Computed values

At the r2SCAN + transition-state theory level, interstitial H in a non-crystalline In-Ga-Zn mixed oxide (In:Ga:Zn = 1:1:2 by moles of metal) (162-atom supercell, sample 4) (remark: a learned potential made the glass; not checked against measurements) shows a DH/DD at 100 °C of 1.2, a DH/DD at 200 °C of 1.2, a DH/DD at 300 °C of 1.2 and a DH/DD at 400 °C of 1.3.
At the HISS level, a Rh_Si center in 4H-silicon carbide (h configuration on the Si sublattice, M(q = -1) = 2 μ_B, M(q = -2) = 3 μ_B) (remark: such barriers missed their lab check, and real ones can be far lower) shows a classical electron-capture energy barrier from the crossing of the configuration-coordinate curves, initial charge -1 of 0.14 eV and a Marcus barrier for electron capture in charge state -1 of 0.15 eV.
At the ωB97M-V/SMD//B3LYP-D4 with no outer waters level, the aqueous conversion of [FeCl3(H2O)3] (distorted octahedral, sextet) to [FeCl3(H2O)] (tetrahedral, sextet) (water gained or lost referenced to the liquid) (remark: not checked against measurements) shows a standard ΔG at 25 °C of 12.1 kJ mol⁻¹.
At the transition-state theory on r2SCAN+rVV10 level, the reaction O-H* + SiMe2(nBu)(NMe2) → O-SiMe2(nBu)* + HNMe2 (SiMe2(nBu)(NMe2) = butyl(dimethylamino)dimethylsilane) on amorphous Al₂O₃ with 7.2×10¹⁴ OH/cm² (2.22 nm² surface unit cell, gas-phase pressure of 10 Pa) (remark: this method missed its lab check on sticking probabilities; a lower path may exist; one patch of a glass that a learned potential made; the slab has a lower form) shows an Arrhenius activation energy at 250 °C, relative to the adsorbed state of 0.99 eV, a lg(A/s⁻¹) for the forward reaction of the adsorbed reactant, T = 250 °C of 12.2, a log10 of the forward rate constant from the adsorbed state (s⁻¹) at 250 °C of 2.6, a log10 of the backward rate constant (s⁻¹) at 250 °C of -2.2 and a base-10 logarithm of the reactive sticking coefficient, 250 °C of -6.3.
At the B2GP-PLYP-D3(BJ)//ωB97X-D3(BJ) level, the gas-phase ion-pair formation e⁻ + BH2(NEtMe) → BH(NEtMe)⁺ + H⁻ + e⁻ (remark: not checked against measurements) shows a 0 K thermochemical limit for the reaction of 10.10 eV.
According to HSE06 on r2SCAN geometries, an In atom (bonded to 5 O at 2.11 to 2.21 Å) in non-crystalline In–Ga–Zn oxide with [In]:[Ga]:[Zn] = 2:1:3 (defect-free quenched configuration #2) (remark: such values missed their lab check, which had only other elements; a learned potential made the glass) has a ¹¹⁵In quadrupolar coupling constant C_Q of -119 MHz.
At the ωB97X-D3(BJ) level, gaseous HfBr4⁺ (doublet, cation of: hafnium tetrabromide) shows a Hirshfeld partial charge on hafnium of 0.68 e, a least positive bromine partial atomic charge (Hirshfeld) of -0.01 e, a most positive Hirshfeld charge on a single Br atom of 0.17 e, a Hf Hirshfeld spin population of -0.01, a lowest Hirshfeld spin population on a single Br atom of 0.00 and a maximum Hirshfeld spin population on a single Br atom of 0.50.
At the ωB97X-D3(BJ) level, the transition state for conversion of SnCl₂ and HCOOH into Sn(HCOO)Cl and HCl by homogeneous vapor-phase protonolysis (reaction path with 2S+1 = 1) shows a r(Sn–Cl) for the bond being broken of 2.98 angstrom, a Sn–Cl Mayer BO (bond being broken) of 0.27, a r(H–O) for the bond being broken of 1.69 angstrom, a H–O Mayer BO (bond being broken) of 0.06, a distance between the Sn and O atoms of the bond being made of 2.14 angstrom and a Mayer bond order of the forming Sn-O bond of 0.70.
According to ωB97X-D3(BJ), the transition state of the gas-phase abstraction Pt(CH3)2(cod) + CH3 → Pt(cyclo[CH2CH2CHCHCH2CHCHCH])(CH3)2 + CH4 (doublet path; cod: 1,5-cyclooctadiene) has a r(C–H) for the bond being broken of 1.28 angstrom, a C–H Mayer BO (bond being broken) of 0.56, a distance between the C and H atoms of the bond being made of 1.44 angstrom and a Mayer bond order of the forming C-H bond of 0.48.
According to B3LYP-D4/C-PCM with no outer waters, [Fe(C₇H₃NO₄)(H₂O)₃]⁺(aq) (distorted octahedral, sextet, ligand bound by 2 carboxyl O and 1 ring N; ligand, in any protonation state: dipicolinate) has a Fe–O(carboxyl) distance of 2.000 angstrom, an iron–ring nitrogen bond length of 2.068 angstrom, a length of the shortest Fe–OH₂ bond of 2.067 angstrom and a maximum Fe–O distance to coordinated water of 2.082 angstrom.
According to r²SCAN, Pca21-phase ZrO₂ containing Ge on 12.5% of the cation sites, the dopants grouped on adjacent sites (zero stress, Zr₂₈Ge₄O₆₄ supercell, homogeneous polarization switching via the tetragonal phase) (remark: not checked against measurements) has an activation barrier for ferroelectric switching of 24.1 meV per formula unit, a ΔE between final and initial polarization states, E_final − E_initial, with dopants kept on their original sites of -0.1 meV per formula unit and a switched charge density along c divided by two (Ps) of 34.5 μC cm⁻².
According to PBEsol (partly with r2SCAN force constants) + T-matrix and Boltzmann transport, Ag on Ga's site in wurtzite GaN (P63mc) (charge -2, no free-carrier scattering, 1e20 defects/cm³) (remark: the same calculation in r2SCAN missed its lab check on dopants that give free carriers; the defect's scattering is probably a little low) has a mean phonon-defect scattering rate τ⁻¹ at 1 THz from the force-constant perturbation VK alone of 0.15 ns⁻¹, a mean phonon-defect scattering rate τ⁻¹ at 1.5 THz from the force-constant perturbation VK alone of 0.92 ns⁻¹, a mean phonon-defect scattering rate τ⁻¹ at 2 THz from the force-constant perturbation VK alone of 7.2 ns⁻¹, a mean phonon-defect scattering rate τ⁻¹ at 3 THz from the force-constant perturbation VK alone of 87 ns⁻¹, a mean phonon-defect scattering rate τ⁻¹ at 4 THz from the force-constant perturbation VK alone of 76 ns⁻¹ and a mean phonon-defect scattering rate τ⁻¹ at 6 THz from the force-constant perturbation VK alone of 76 ns⁻¹.
According to HSE06, interstitial O in amorphous In-Zn-O with an In/Zn atomic ratio of 1/2 (at a site where it rests at charge 0 as a peroxide ion, with O bonded to Zn at 1.99 Å, In at 2.13 Å, Zn at 2.45 Å, and O bonded to Zn at 2.08 Å, In at 2.30 Å, In at 2.31 Å) (remark: a learned potential made the glass; not checked against measurements, and a related check on crystals missed; one site in one model; includes a lasting rearrangement of the glass) has an ε(0/2−) − Ev of 1.24 eV.
At the r2SCAN+rVV10//rev-vdW-DF2 level, cyclo[C(CHCH₃)CHCHCHCH]_ad + O_ad → cyclo[C(CHCH₂)CHCHCHCH]_ad + OH_ad on the (211) surface of Rh (remark: not checked against measurements; the slab's lower magnetic state isn't used) shows a ΔE_rxn (species adsorbed separately) of -0.56 eV.
According to HSE06, a Fe_Sn center in rutile tin dioxide (charge +1, spin 3/2, about D2h symmetry, nucleus: O with 1 Fe at 1.93 Å and 2 Sn at 2.12 Å, 1.93 Å from the atom with the most spin, mean of 2 alike) (remark: the ground state is unsure) has a ¹⁷O hyperfine coupling (Axx + Ayy + Azz)/3 of -5.63 MHz, an anisotropic ¹⁷O hyperfine coupling constant b (A∥ = a + 2b) of 6.00 MHz, a Voronoi spin population of the atom of -0.043 electrons, a site-projected net spin of s character (PAW sphere) of 0.001 electrons and a l = 1 component of the spin population in the atom's PAW sphere of -0.045 electrons.
According to RPBE at r2SCAN's lattice, the Ba_Hf-Si_Hf complex in monoclinic hafnium oxide (P2₁/c, no. 14) (charge -2, C1 symmetry, local vibrational mode: the 2nd highest of 2, mainly a stretch of O-Si) (remark: its lab check passed, but had no case like this) has a harmonic vibrational frequency of 865 1/cm.
According to RPBE at r2SCAN's lattice, interstitial O in beta-Ga2O3 (C2/m) (charge 0, at a 3-fold site of O, C1 symmetry, local vibrational mode: the only one, mainly a stretch of O-O) (remark: its lab check passed, but had no case like this) has a harmonic vibrational frequency of 980 1/cm.
According to PBE0-D3(BJ)//ωB97X-D3(BJ), gaseous AlMe2(Me-amd) (name: (N,N'-dimethylacetamidinato)dimethylaluminium) (remark: not checked against measurements) has a vertical ionisation energy (VIE) of 7.88 eV and an adiabatic ionisation potential (AIP) of 7.56 eV.
At the r2SCAN+rVV10 level, the etch step (*Si)2(*SiF)SiF + HF(g) → (*Si)(*SiF)SiF2 + *SiH (HF breaking the Si-Si back bond; biaxially strained by -2%) on (100) silicon with a 2×1 dimer reconstruction and every dimer atom singly F-terminated (simulation cell of 1.14 nm²) shows a μ⊥(TS) − μ⊥(initial surface) per cell, positive toward the vacuum of 0.04 e Å, a Hirshfeld partial charge on the reacting fluorine in the transition state of -0.06 e, a Hirshfeld partial charge on the reacting hydrogen in the transition state of 0.10 e and a shift in the cell's outward dipole moment in the adsorbed-product state, referenced to the surface before the step of -0.03 e Å.
At the ωB97M-V/SMD//B3LYP-D4 with 12 explicit outer waters plus a DLPNO-CCSD(T) correction found without them level, the aqueous equilibrium [PbF2(H2O)] ⇌ [PbF2(OH)]⁻ + H⁺ (remark: the same calculation in ωB97M-V/SMD missed its lab check; the method's mean absolute error on like measurements is 1.9 log units) shows a −log₁₀ Ka (T = 25 °C) of 8.4.
At the HSE06 on r2SCAN geometries level, an O atom (bonded to 1 Ga and 3 Zn at 1.81 to 2.19 Å) in amorphous InGaZnO4 (defect-free, quenched sample 1) (remark: such values missed their lab check; a learned potential made the glass) shows a ¹⁷O NMR quadrupolar coupling parameter C_Q of -3.53 MHz.
At the RPBE//rev-vdW-DF2 level, Al(CH3CH(CH2)CH3)2 adsorbed on Al-terminated γ-TiAl(110) (remark: the same calculation in rev-vdW-DF2 missed its lab check; some starts fell apart, so it may be short-lived) shows a formation energy (reference species: Al(s), CH₄(g), H₂(g)) of 6.26 eV.
According to RPBE, the TaC(100)-supported Cu_6 cluster (bare support) (unreacted on the surface) (remark: the same calculation in r2SCAN+rVV10 missed its lab check) has an energy of the heaped or upright form less the flat-lying form of -0.42 eV.
At the r2SCAN molecular dynamics level, the recoil ejection of F from the surface of F-modified W(110) (3.5 F nm⁻² added to the bare surface) (fluorine at the very top of the slab, attached through 2 F–W bonds, recoiling perpendicularly outward, 0 K, 0.85 nm² cell) (remark: not checked against measurements) shows an estimated final outward KE of ejected F following a recoil of 5.498 eV of 0.18 eV and an estimated final outward KE of ejected F following a recoil of 7.66 eV of 2.35 eV.
At the r2SCAN + one-dimensional multiphonon theory with HSE06 coupling level, Os on Zr's site in monoclinic ZrO2 (P21/c) (net spin 1 μB at charge +3 and 2 μB at charge +2) (remark: the host also self-traps holes; other routes probably dominate; the repulsion is overstated; such values missed their lab check badly, and real capture can be far faster) shows a hole capture cross-section σp at room temperature via direct multiphonon emission, defect charge q = +2 before capture of 6.9e-23 cm².
At the CCSD(T)//ωB97X-D3(BJ) level, the unimolecular decomposition of RhH(CO)₃(g) to Rh(CO)₃(g) and H(g) (remark: not checked against measurements) shows a bond strength (BDE, 0 K) of 3.08 eV.
According to r2SCAN + spin-orbit coupling, Lu₈Te (P6̄2m, no. 189) (r2SCAN-optimized geometry) has a resistivity–mean free path product for transport along a, constant-λ approximation of 52.1 ×10⁻¹⁶ Ω m², a ρ₀λ product along c (constant mean free path approximation) of 10.6 ×10⁻¹⁶ Ω m² and a resistivity × mean free path (constant MFP, based on direction-averaged conductivity) of 22.6 ×10⁻¹⁶ Ω m².
At the rev-vdW-DF2 level, the band of the symmetric Mo-O stretch of O bonded to In and Mo (mixed with the skeletal bend at In bonded to six O; one mode per cell) at the reacting site after the step O-H* + MoO2Cl2 → O-MoO2Cl* + HCl on hydroxylated (111) surface of bixbyite In₂O₃ with a bridging OH density of 3.4 nm⁻² (in-plane cell area of 1.8 nm²) (remark: such values missed their lab check in r2SCAN+rVV10; the product may have lower forms) shows a harmonic frequency of 934 1/cm.
According to r2SCAN-D4//ωB97X-D3(BJ), the gas-phase dissociative electron attachment e⁻ + WOF4(OMe2) → WOF3(OMe2)⁻ (as loosely held pieces) + F (remark: not checked against measurements; a ground state's spin is unsure) has a 0 K thermochemical limit for the reaction of 3.80 eV.
According to PBE0-D3(BJ)//ωB97X-D3(BJ), the gas-phase dissociative ionization e⁻ + Hf(NMe2)2(OEt) → Hf(NMe2)(OEt) + NMe2⁺ + 2 e⁻ (remark: not checked against measurements; a ground state's spin is unsure; the ion is taken intact, though it has a lower isomer) has a 0 K thermochemical limit for the reaction of 12.43 eV.
According to DD-PBE0, interstitial molecular O₂ in amorphous gallium zinc oxide (Ga:Zn = 2:1) (next to a cavity, relaxed structure at charge 0: triplet O₂ bound to Zn through one O at 2.44 Å, second O not metal-bound, EF at CBM, vs. O₂(g)) (remark: a learned potential made the glass; not checked against measurements, and a related check on crystals missed; without dispersion; one site in one model) has a defect formation energy, q = 0 of 0.68 eV, a defect formation energy, q = -1 of -0.77 eV and a defect formation energy, q = -2 of -2.05 eV.
According to ωB97X-D3(BJ), the TS of the addition reaction WOF₄(g) + BH₃(g) → WH(BH₂O)F₄(g) (singlet channel, step 2 out of 2) has a length of the B–H bond that is cleaved in the reaction of 2.39 angstrom, a Mayer bond order of the reaction's scissile B–H bond of 0.03, a d(W–H) for the bond formed by the reaction of 1.74 angstrom, a Mayer bond order of the W–H bond formed in the reaction of 0.91, a d(B–O) for the bond formed by the reaction of 1.39 angstrom and a Mayer bond order of the B–O bond formed in the reaction of 1.00.